Simulation summary

| Formula | Case | Method | Remark | Result |
|---|---|---|---|---|
| process S(O)2(OH)(OOH) + SiH(SiH3)3 → H2SO4 + SiH(SiH3)2(OSiH3) in the aqueous phase | in pure water, 1 M undissociated molecules, continuum solvation only | r²SCAN-D4/SMD//B3LYP-D4 | checked against only a few measurements | Gibbs energy of reaction at 25 °C -479.2 kJ/mol |
| the aqueous reaction Si(NH2)3(NHSiH3) + H3PO4 → NH3 + Si(NH2)2(NHSiH3)(OP(O)(OH)2) | undissociated molecules at 1 mol/L in pure water, no explicit solvent | r²SCAN-D4/SMD//B3LYP-D4 | checked against only a few measurements | Gibbs energy of reaction at 25 °C -83.0 kJ/mol |
| process HF + SiH(OH)(SiH3)2 → SiHF(OH)(SiH3) + SiH4 in the aqueous phase | in pure water, 1 M undissociated molecules, continuum solvation only | DLPNO-CCSD(T)/CBS//B3LYP-D4 plus ωB97M-V/SMD solvation | checked against only a few measurements; the continuum hydrates HF too weakly | Gibbs energy of reaction at 25 °C -138.5 kJ/mol |
| the aqueous reaction NH3 + Ge(OH)2(GeH3)2 → GeH4 + Ge(OH)2(NH2)(GeH3) | undissociated molecules at 1 mol/L in pure water, no explicit solvent | LC-ωPBE-D3(BJ)/SMD//B3LYP-D4 | checked against only a few measurements | Gibbs energy of reaction at 25 °C 5.5 kJ/mol |
| process CH3C(O)OOH + SiH(SiH3)2(OSiH3) → CH3COOH + SiH(SiH3)(OSiH3)2 in the aqueous phase | in pure water, 1 M undissociated molecules, continuum solvation only | ωB97M-V/C-PCM//B3LYP-D4 | checked against only a few measurements | Gibbs energy of reaction at 25 °C -531.7 kJ/mol |
| process HF + Zr(OH)3(NH2) → NH3 + ZrF(OH)3 in the aqueous phase | in pure water, 1 M undissociated molecules, continuum solvation only | r²SCAN-D4/SMD//B3LYP-D4 | checked against only a few measurements; the continuum hydrates HF too weakly | Gibbs energy of reaction at 25 °C -119.2 kJ/mol |
| process H2O + Si(OH)3(SiH2OH) → SiH2(OH)2 + SiH(OH)3 in the aqueous phase | in pure water, 1 M undissociated molecules, continuum solvation only | r²SCAN-D4/SMD//B3LYP-D4 | checked against only a few measurements | Gibbs energy of reaction at 25 °C -127.8 kJ/mol |
| process HF + SiH2F2 → SiHF3 + H2 in the aqueous phase | in pure water, 1 M undissociated molecules, continuum solvation only | LC-ωPBE-D3(BJ)/SMD//B3LYP-D4 | checked against only a few measurements; the continuum hydrates HF too weakly | Gibbs energy of reaction at 25 °C -111.1 kJ/mol |
| process H2O2 + Si(OH)(SiH3)3 → H2O + Si(OH)(SiH3)2(OSiH3) in the aqueous phase | in pure water, 1 M undissociated molecules, continuum solvation only | LC-ωPBE-D3(BJ)/SMD//B3LYP-D4 | checked against only a few measurements | Gibbs energy of reaction at 25 °C -505.8 kJ/mol |
| process NH2OH + GeH2(SiH3)2 → GeH2(ONH2)(SiH3) + SiH4 in the aqueous phase | in pure water, 1 M undissociated molecules, continuum solvation only | PBE0-D3(BJ)/SMD//B3LYP-D4 | checked against only a few measurements | Gibbs energy of reaction at 25 °C 20.2 kJ/mol |
| process NH2OH + Ge(OH)2(GeH3)2 → Ge(OH)2(GeH3)(ONH2) + GeH4 in the aqueous phase | in pure water, 1 M undissociated molecules, continuum solvation only | ωB97M-V/SMD//B3LYP-D4 | checked against only a few measurements | Gibbs energy of reaction at 25 °C -17.1 kJ/mol; electronic energy of reaction -9.5 kJ/mol |
| aqueous-phase reaction between NH3 and Si(OH)3(OB(OH)2) producing B(OH)2(NH2) and Si(OH)4 | in pure water, 1 M undissociated molecules, continuum solvation only | r²SCAN-D4/SMD//B3LYP-D4 | checked against only a few measurements | Gibbs energy of reaction at 25 °C 18.5 kJ/mol |
| the aqueous reaction H2O + [Si(OH)3(OB(OH)3)]⁻ → [B(OH)4]⁻ + Si(OH)4 | undissociated molecules at 1 mol/L in pure water, no explicit solvent | ωB97M-V/C-PCM//B3LYP-D4 | checked against only a few measurements | Gibbs energy of reaction at 25 °C 19.7 kJ/mol |
| the aqueous reaction H3PO4 + B(OH)2(NHSiH3) → SiH3(NH2) + P(O)(OH)2(OB(OH)2) | undissociated molecules at 1 mol/L in pure water, no explicit solvent | DLPNO-CCSD(T)/CBS//B3LYP-D4 plus ωB97M-V/SMD solvation | checked against only a few measurements | Gibbs energy of reaction at 25 °C -8.1 kJ/mol |
| the aqueous reaction H2O + Ta(O)(OH)2(NHTa(O)(OH)2) → Ta(O)(OH)2(NH2) + Ta(O)(OH)3 | undissociated molecules at 1 mol/L in pure water, no explicit solvent | PBE0-D3(BJ)/SMD//B3LYP-D4 | checked against only a few measurements | Gibbs energy of reaction at 25 °C -42.7 kJ/mol |
| process HF + Si(OSiH3)4 → SiF(OSiH3)3 + SiH3(OH) in the aqueous phase | in pure water, 1 M undissociated molecules, continuum solvation only | LC-ωPBE-D3(BJ)/SMD//B3LYP-D4 | checked against only a few measurements; the continuum hydrates HF too weakly | Gibbs energy of reaction at 25 °C -19.9 kJ/mol |
| process SiF(NHSiH3)3 + NH3 → SiH3(NH2) + SiF(NH2)(NHSiH3)2 in the aqueous phase | in pure water, 1 M undissociated molecules, continuum solvation only | LC-ωPBE-D3(BJ)/SMD//B3LYP-D4 | checked against only a few measurements | Gibbs energy of reaction at 25 °C 11.6 kJ/mol |
| the aqueous reaction HF + Si2H6 → SiH2F(SiH3) + H2 | undissociated molecules at 1 mol/L in pure water, no explicit solvent | PBE0-D3(BJ)/SMD//B3LYP-D4 | checked against only a few measurements; the continuum hydrates HF too weakly | Gibbs energy of reaction at 25 °C -71.2 kJ/mol |
| process H2O2 + SiH2(OH)(SnH3) → H2O + SiH2(OH)(OSnH3) in the aqueous phase | in pure water, 1 M undissociated molecules, continuum solvation only | PBE0-D3(BJ)/SMD//B3LYP-D4 | checked against only a few measurements | Gibbs energy of reaction at 25 °C -435.7 kJ/mol |
| process Si(OH)(NH2)(SiH3)2 + H2O → Si(OH)2(NH2)(SiH3) + SiH4 in the aqueous phase | in pure water, 1 M undissociated molecules, continuum solvation only | ωB97M-V/C-PCM//B3LYP-D4 | checked against only a few measurements | Gibbs energy of reaction at 25 °C -125.4 kJ/mol |
| reaction HF + Sc(OH)2(NHSc(OH)2(H2O))(H2O) → Sc(OH)2(NH2)(H2O) + ScF(OH)2(H2O) in water | in pure water, 1 M undissociated molecules, continuum solvation only | LC-ωPBE-D3(BJ)/SMD//B3LYP-D4 | checked against only a few measurements; the continuum hydrates HF too weakly | Gibbs energy of reaction at 25 °C -114.4 kJ/mol |
| process H2O + SiH(OH)2(GeH3) → SiH(OH)3 + GeH4 in the aqueous phase | in pure water, 1 M undissociated molecules, continuum solvation only | ωB97M-V/SMD//B3LYP-D4 | checked against only a few measurements | Gibbs energy of reaction at 25 °C -113.5 kJ/mol; electronic energy of reaction -98.0 kJ/mol |
| Si(CH3)(NH2)2(NHSiH3) + H3PO4 = Si(CH3)(NH2)2(OP(O)(OH)2) + SiH3(NH2) (aqueous, forward reaction) | in pure water, 1 M undissociated molecules, continuum solvation only | r²SCAN-D4/SMD//B3LYP-D4 | checked against only a few measurements | Gibbs energy of reaction at 25 °C -81.2 kJ/mol |
| CH3COOH + Si(OH)(OSiH3)3 = Si(OSiH3)3(OC(O)(CH3)) + H2O (aqueous, forward reaction) | in pure water, 1 M undissociated molecules, continuum solvation only | r²SCAN-D4/SMD//B3LYP-D4 | checked against only a few measurements | Gibbs energy of reaction at 25 °C 23.1 kJ/mol |